| Crystal | Symmetry | Case | Theory | Substitution energy [eV] |
|---|---|---|---|---|
| ordered AlAs0.5Sb0.5 | #6 | In replacing Al (site 1 of 6), substituted fraction x = 1/12 | DFT (PBEsol) | 0.40 |
| La-Sc-Zn compound LaSc2Zn | #123 | Zr replacing Sc, substituted fraction x = 1/16 | PET-OMat-S (machine-learned potential) | 0.29 |
| BeHfSi (beryllium hafnium silicide) | #194 | Ge replacing Si, substituted fraction x = 1/24 | SOGGA | 0.33 |
| Mg-Y-Rh-Ni compound Mg3YRhNi7 | #8 | Cd replacing Mg (next to 1 Mg, 9 Ni, 3 Rh and 3 Y), substituted fraction x = 1/9 | SevenNet-l3i5 (machine-learned potential) | 0.45 |